formula & space group & system & functional & remark & result \\
\hline
W$_4$Ta$_3$Mo$_9$ & Pm$\bar{3}$m & +2.4% (110) biaxial strain, out-of-plane dimension fixed & EAM (force field) & - & energy relative to the unstrained cell 33.97 meV/atom; mean in-plane stress, positive in tension 13.36 GPa \\
Mg7Pb & P-6m2 & - & MACE-MPA-0 (machine-learned potential) & - & formation energy -0.02 eV per atom \\
MoRh$_3$Pt$_4$ & I4/mmm & - & DFT (PBEsol) & - & reflectance at 589 nm 73.00 %; refractive index at 589 nm 2.951; extinction coefficient at 589 nm 5.302; refractive index at 193 nm 1.012; extinction coefficient at 193 nm 1.864 \\
ScCoC & P4$_2$/mmc & FM ordering & DFT (PBEsol) & doubtful & largest spin moment on one atom 0.280 μB \\